Compound  System  Method  Theoretical band gap [eV]
CoSi₂  slab model of the (111) surface, thickness ≈ 12 Å, W substituted for the outermost Si  PBEsol  0.0